DFT-PBEsol gives NaMg4PAs2 in P4/mmm a density of 2.704 g/cm³, a mean distance to the nearest neighbour of 2.739 Å, a lattice constant a of 4.343 Å, a lattice constant c of 9.799 Å and a mean distance from the Na site to its 20 nearest neighbours of 3.871 Å.

DFT (r2SCAN) predicts that TlPtBiO₆ in No. 149 has a density of 9.813 g/cm³, a mean distance to the nearest neighbour of 2.050 Å, a lattice constant a of 5.433 Å, a lattice constant c of 4.663 Å and a mean distance from the Bi site to its 6 nearest neighbours of 2.133 Å.

DFT-PBEsol predicts that VAl₈ in No. 139 has a density of 3.156 g/cm³, a mean distance to the nearest neighbour of 2.730 Å, a lattice constant a of 8.598 Å, a lattice constant c of 3.797 Å and a mean distance from the V site to its 12 nearest neighbours of 2.746 Å.

DFT (r2SCAN) gives YNiAl₄Si₂ in No. 166 a density of 3.576 g/cm³, a mean distance to the nearest neighbour of 2.505 Å, a lattice constant a of 4.047 Å, a lattice constant c of 30.61 Å and a mean distance from the Si site to its 7 nearest neighbours of 2.710 Å.

DFT (r2SCAN) gives SrNiPdSn2 in P4/nmm a density of 7.336 g/cm³, a mean distance to the nearest neighbour of 2.795 Å, a lattice constant a of 4.535 Å, a lattice constant c of 10.79 Å and a mean distance from the Pd site to its 5 nearest neighbours of 2.727 Å.

r²SCAN+rVV10 gives Nb₂Ti₃S₂Se₈ in No. 156 a density of 5.280 g/cm³, a mean distance to the nearest neighbour of 2.536 Å, a lattice constant a of 3.497 Å, a lattice constant c of 30.45 Å and a mean distance from the Ti site to its 6 nearest neighbours of 2.525 Å.

DFT (r2SCAN) predicts that Ca₃Cu₄In₂ in No. 12 has a density of 5.131 g/cm³, a mean distance to the nearest neighbour of 2.710 Å, a lattice constant a of 11.35 Å, a lattice constant b of 4.336 Å, a lattice constant c of 8.633 Å and a β of the conventional cell of 113.0 °.

DFT-PBEsol gives Na2ZnBr2I2 in P1 a density of 3.436 g/cm³, a mean distance to the nearest neighbour of 2.587 Å, a lattice constant a of 6.333 Å, a lattice constant b of 6.454 Å, a lattice constant c of 7.576 Å and a mean distance from the Na site to its 4 nearest neighbours of 2.960 Å.